DFT results

Mo(110) (clean surface), surface Mo atom (bonded to 10 Mo, and to Mo and Cl of the adsorbate; level with the adsorbate-free surface's top heavy atom; one of 3 alike) beside the adsorbed product of the step MoCl5 → MoCl4* + Cl*, adsorption density 0.89 nm⁻²
functional: RPBE ΔSCF on r2SCAN+rVV10 geometries
remark: its lab check passed, but had no case like this; the product may have lower forms
core-level Mo 3d5/2 binding energy (from the Fermi level, calibrated to one measured line): 227.71 eV
core-level Mo 3d5/2 binding-energy shift (relative to the substrate's own line): -0.18 eV